{"formula": "Zn2HfO4", "sg": "C2/m", "xc": "r2SCAN+D3(BJ)-ATM", "static dielectric constant": 15.2}
{"formula": "Mg2AgAlS4", "sg": "I-42m", "xc": "r2SCAN meta-GGA", "static dielectric constant": 6.9}
{"formula": "ordered K0.25Rb0.75ClF", "sg": "Amm2", "xc": "r2SCAN meta-GGA", "static dielectric constant": 7.7}
{"formula": "Al3P2Sb", "sg": "Imm2", "xc": "DFT (PBEsol)", "remark": "doubtful", "static dielectric constant": 11.8}
{"formula": "RbAuSeS2", "sg": "C2/c", "xc": "r2SCAN meta-GGA", "static dielectric constant": 7.8}
{"formula": "SnCd4Se5", "sg": "I-4", "case": "+3% (001) biaxial strain, out-of-plane dimension fixed", "xc": "DFT (PBEsol)", "static dielectric constant": 13.1}
{"formula": "GeSi3C4", "sg": "P-4m2", "case": "-3% uniaxial strain along [001]", "xc": "DFT (PBEsol)", "remark": "doubtful", "static dielectric constant": 10.6}
{"formula": "CdMgZnSSe2", "sg": "Cc", "xc": "DFT (PBEsol)", "static dielectric constant": 9.1}
{"formula": "LiAlO2", "sg": "I-42d", "case": "constrained to the LiGaO2 lattice", "xc": "r2SCAN meta-GGA", "static dielectric constant": 6.4}
{"formula": "K2BaTa2O7", "sg": "I4/mmm", "xc": "r2SCAN meta-GGA", "remark": "doubtful: two programs disagree under PBEsol", "static dielectric constant": 39.5}
{"formula": "ScGaZnO4", "sg": "R3m", "case": "biaxially strained by -0.75% in the (0001) plane", "xc": "r2SCAN meta-GGA", "static dielectric constant": 14.1}
{"formula": "YAgSSe", "sg": "Cmm2", "xc": "r2SCAN+D3(BJ)-ATM", "static dielectric constant": 16.9}
{"formula": "brookite TiO2", "case": "-1.6% strain applied along the [001] axis", "lab value": "unstrained TiO2 (brookite, Pbca): static permittivity = 78 (mean over directions)", "xc": "DFT (PBEsol)", "static dielectric constant": 63.1}
{"formula": "Na6OTe2", "sg": "P-3m1", "xc": "r2SCAN meta-GGA", "static dielectric constant": 11.3}
{"formula": "Lu3ScS4F4", "sg": "I4mm", "xc": "DFT (PBEsol)", "remark": "doubtful", "static dielectric constant": 19.4}
{"formula": "SrCaSbI", "sg": "R3m", "xc": "DFT (PBEsol)", "static dielectric constant": 13.4}
{"formula": "K4OBrI", "sg": "I4mm", "xc": "r2SCAN+D3(BJ)-ATM", "static dielectric constant": 7.4}
{"formula": "FrTl2NbS4", "sg": "I-42m", "case": "+0.8% strain applied along the [110] axis", "xc": "DFT (PBEsol)", "static dielectric constant": 15.1}
{"formula": "Sr2AlO3H", "sg": "I4mm", "case": "at 12 GPa", "xc": "DFT (PBEsol)", "static dielectric constant": 10.1}
{"formula": "Rb2NaRhBr6", "sg": "P-3m1", "xc": "DFT-LDA", "static dielectric constant": 6.9}
{"formula": "ordered KNa0.5Li0.5ZnSe2", "sg": "C222", "xc": "r2SCAN meta-GGA", "static dielectric constant": 12.5}
{"formula": "Zn4AsPN6", "sg": "Cm", "case": "+2% biaxial strain in the (010) plane, other dimensions held", "xc": "r2SCAN meta-GGA", "static dielectric constant": 11.6}
{"formula": "ordered K0.5Na0.5NbO3", "sg": "Pm", "case": "biaxially strained by -2.25% in the (001) plane", "lab value": "unstrained K0.5Na0.5NbO3 (alloy, orthorhombic perovskite, Amm2): static permittivity = 400 (ceramic, 298 K, at 1 kHz, 92% dense)", "xc": "DFT (PBEsol)", "static dielectric constant": 56.2}
{"formula": "scheelite-type HfSiO4", "sg": "I41/a", "case": "-1.2% biaxial strain in the (110) plane", "lab value": "unstrained HfSiO4 (amorphous): static permittivity = 11", "xc": "r2SCAN meta-GGA", "static dielectric constant": 13.7}
{"formula": "Ag3NbS2TeSe", "sg": "Cm", "xc": "DFT (PBEsol)", "static dielectric constant": 6.6}
{"formula": "NaInZrF6", "sg": "P312", "xc": "DFT (PBEsol)", "static dielectric constant": 12.8}
{"formula": "ordered Mg0.5Zn0.5BeSe0.5S1.5", "sg": "Cm", "xc": "r2SCAN meta-GGA", "static dielectric constant": 7.9}
{"formula": "CsKLi2ZrSe4", "sg": "P2", "case": "-3% uniaxial deformation along [100], cell otherwise fixed", "xc": "DFT (PBEsol)", "static dielectric constant": 10.7}
{"formula": "CaGe2O5", "sg": "P-1", "lab value": "CaGe2O5 (phase not stated): static permittivity = 10.9 (ceramic, at 10 GHz)", "xc": "DFT (PBEsol)", "static dielectric constant": 12.3}
{"formula": "ordered Cd0.25Hg0.25Zn0.5S", "sg": "I-42m", "xc": "r2SCAN+D3(BJ)", "static dielectric constant": 10.9}
{"formula": "Li3MoO3F3", "sg": "R3", "case": "at 1.5 GPa", "xc": "DFT (PBEsol)", "static dielectric constant": 9.9}
{"formula": "KInH2", "sg": "Cmcm", "xc": "SG4", "remark": "doubtful", "static dielectric constant": 10.7}